{"formula": "α-cristobalite SiO2(101) slab with 4.9 single Si–OH groups per square nanometer of surface", "case": "reaction O-Ta(NMe2)4* + N2H4 → O-Ta(NMe2)3(NHNH2)* + HNMe2 (co-reactant's ligand exchange; following O-H* + Ta(NMe2)5 → O-Ta(NMe2)4* + HNMe2; the grafted Ta is bonded to one O of the surface), 1.63 nm² cell", "xc": "r²SCAN+rVV10", "change in slab dipole per cell along the outward normal from before to after the step, once any volatile product has left [e Å]": 0.31}
{"formula": "silicon (001)-2x1 passivated with chlorine except at the sites involved", "case": "reaction Si3H8(g) → Si3H7* + H* (dissociative adsorption) at the two atoms of one dimer (bare Si and bare Si), 2.36 nm² cell", "xc": "r²SCAN+rVV10", "Δμz per cell at the TS relative to the surface before reaction (z along the outward normal) [e Å]": 0.38, "q_Hirshfeld(reacting H) at the TS [e]": -0.05, "outward dipole moment change of the cell, from the pre-step surface to the adsorbed products [e Å]": 0.18}
{"formula": "amorphous InGaZnO4 with no terminating surface groups", "case": "reaction SiH(NMe2)3 → SiH(NMe2)2* + NMe2* (dissociative adsorption), 1.16 nm² cell", "xc": "r²SCAN+rVV10", "remark": "one patch of a glass that a learned potential made", "outward dipole moment change of the cell, from the pre-step surface to the adsorbed products [e Å]": 0.85}